First-principles data

When Ba7Th(BO3)6 [R-3] is calculated with DFT (r2SCAN), the rigidity modulus is 26 GPa and the Young's modulus is 64 GPa.
We ran DFT (r2SCAN) on LuPdCu3Sn [R3m, rhombohedral] and found that its magnetic moment per atom is 0.0 μB/atom.
When SiC (P63mc) is measured, the band gap is 3.0 eV (6H, 298 K). When 6H-SiC [P63mc, hexagonal] is calculated with hybrid DFT (HSE06), the calculated E_gap is 2.9 eV.
We ran r2SCAN+rVV10 on RbCdInSe3 [C2/c] and found that its mass density is 4.84 g/cm³, its energy above the convex hull of competing phases is -6 meV per atom and its atomisation energy per atom is 3.14 eV/atom.
We ran r2SCAN+rVV10 on the (0001) surface of As2TeSe2 [R-3m] and found that its specific surface energy is 0.2 J/m².
When Hf2Ta2O9 [C2/c, monoclinic] is calculated with DFT (r2SCAN), the volume per atom is 12 Å^3/atom.
When ZrNb2O [P4/nmm, tetragonal] (spin-orbit: if heavy) is calculated with DFT (r2SCAN), the α²F-weighted log-average phonon energy from r2SCAN, including any correction for SOC is 19.1 meV, the r2SCAN London penetration depth λ_L in the clean limit, including any SOC correction is 53 nm, the clean-limit coherence length (r2SCAN, with any SOC correction) is 13 nm, the spread of the SC gap Δ(k) over the FS (r2SCAN, incl. any SOC correction) is 75 % and the r2SCAN λ⟨ω²⟩ with spin-orbit correction where applied is 644 meV².
We ran strained cells' stresses (r2SCAN+rVV10) on SnS [P213, cubic] (temperature: 300, carriers: holes, doping: 19) and found that its longitudinal elastic constant supplied to AMSET is 52 GPa.
We ran DFT (r2SCAN) on Be2VN3 [P1] and found that its calculated E_gap is 2.1 eV.
We ran r2SCAN+rVV10 on Ca4CoHf5Ti5TaO28 [P1, triclinic] and found that its magnetic moment per atom is 0.0 μB/atom.
When chalcopyrite CuAlS2 [I-42d, tetragonal] (temperature: 300) is calculated with DFT (r2SCAN), the κ_L along the highest-κ direction at 300 K (r2SCAN, BTE) is 7.12 W m⁻¹ K⁻¹, the isotopically pure average lattice thermal conductivity at 300 K (r2SCAN, BTE) is 7.07 W m⁻¹ K⁻¹, the 4ph scattering rate Γ_4ph normalised by the total rate for heat-carrying modes at 300 K (BTE with r2SCAN force constants) is 14.7 %, the Λ at κ_cum/κ_L = 0.5 (r2SCAN phonon BTE, 300 K) is 312.9 nm, the κ_lat along the a axis at 300 K from the phonon Boltzmann equation in r2SCAN is 7.12 W m⁻¹ K⁻¹ and the lattice thermal conductivity along the b axis at 300 K (BTE, r2SCAN) is 7.12 W m⁻¹ K⁻¹.
We ran DFT (r2SCAN) on an AgNbO3(111) slab [Pbcm, orthorhombic] and found that its specific surface energy is 0.8 J/m².
We ran DFT (r2SCAN) on TcAlGe [I4mm, tetragonal] and found that its volume per atom is 14 Å^3/atom.
We ran r2SCAN+U on YTiO3 [P-1] and found that its mass density is 4.74 g/cm³ and its energy above the convex hull of competing phases is 68 meV per atom.
When DyAgSe2 [I41md] is calculated with r2SCAN+rVV10, the volume per atom is 24 Å^3/atom.
We ran r2SCAN, from the Fermi surface on CuAl4 [Cmmm, orthorhombic] and found that its average plasma frequency ω_p is 8.34 eV.
We ran DFT (r2SCAN) on the (100) surface of Ag2SiTe2Se [Cmc21] and found that its specific surface energy is 0.1 J/m².
When LaAgSn2(P2S6)2 [P1, triclinic] is calculated with DFT (r2SCAN), the mass density is 3.56 g/cm³, the energy above the convex hull of competing phases is 11 meV per atom and the atomisation energy per atom is 3.76 eV/atom.
We ran r2SCAN+rVV10 on a Bi3PTe2Br2(11-20) slab [R3m, rhombohedral] and found that its specific surface energy is 0.5 J/m².
We ran HSE06+D3 on CdZnTe2 [I-42d] and found that its calculated lowest direct bandgap is 2.00 eV, its calculated band gap with SOC is 1.70 eV, its mass density is 5.93 g/cm³ and its energy above the convex hull of competing phases is 4 meV per atom.
When Ba2CaSb2 [I-42d, tetragonal] is calculated with r2SCAN+rVV10, the volume per atom is 40 Å^3/atom.
We ran Boltzmann equation in r2SCAN on hexagonal Dy2O3 (temperature: 300) and found that its directionally averaged lattice contribution to the thermal conductivity at 300 K (DFT, r2SCAN) is 5.8 W m⁻¹ K⁻¹, its lowest principal lattice thermal conductivity at 300 K from the phonon Boltzmann equation with r2SCAN force constants is 5.63 W m⁻¹ K⁻¹, its ratio of largest to smallest principal lattice thermal conductivity at 300 K from the phonon Boltzmann equation at the r²SCAN level is 1.06, its r2SCAN BTE mode-averaged phonon linewidth normalized by frequency at 300 K is 2.90 % and its wave-like tunneling fraction of the lattice thermal conductivity at 300 K from the Boltzmann transport equation with r2SCAN is 5.00 %.
We ran r2SCAN+rVV10 on a NaIrSe2(0001) slab [P-3m1, trigonal] and found that its specific surface energy is 0.7 J/m².
When KHI2 [P21/c] is calculated with r2SCANh, the electronic contribution to the dielectric constant is 2.92, the minimum optical phonon frequency at q = 0 is 15 1/cm and the frequency of the highest optical mode at the Γ point (LO–TO splitting included) is 1648 1/cm.